First-principles data

r²SCAN+rVV10 predicts that NaCl-type AlN with 4.17% Be and 4.17% Hf substitution on the cation sublattice (fully relaxed Al44Be2Hf2N48 supercell, one special quasi-random structure) has a cell volume per cation of 16.78 Å³.
scalar-relativistic CCSD(T) predicts that the isolated neutral Xe–Ta diatomic system (lowest electronic state found, classical scattering, repulsive part of the potential, vs. center-of-mass energy) (remark: not checked against measurements) has a transport cross section at 100 eV of 6.03 Å², a transport cross section at 300 eV of 3.80 Å² and a transport cross section at 1000 eV of 2.14 Å².
r²SCAN+rVV10 + harmonic transition-state theory on rescaled r²SCAN geometries and vibrations gives C diffusing interstitially in Ta [#229] (remark: the same calculation in r2SCAN missed its lab check on diffusivities) a common logarithm of the diffusion constant in m² s⁻¹ at 100 °C of -27.5, a common logarithm of the diffusion constant in m² s⁻¹ at 400 °C of -18.2, a common logarithm of the diffusion constant in m² s⁻¹ at 800 °C of -13.8, a diffusion Ea (local Arrhenius slope, 400 °C) of 1.55 eV and a base-10 logarithm of the Arrhenius prefactor for diffusion in m²/s at 400 °C of -6.5.
DD-r²SCAN predicts that the N–H complex (N_P–H_i) in zinc-blende GaP [#216] (charge-state-specific ground-state geometry) (remark: not checked against measurements) has a lowest principal value of the elastic dipole tensor for q = +1, EF = E_VBM (positive = expansive) of -6.4 eV, a median eigenvalue of Pij for q = +1 and EF = Ev (positive = lattice expansion) of -6.4 eV and a largest principal elastic dipole component, q = +1, Fermi level referenced to and set at the VBM (positive sign for lattice dilation) of 4.7 eV.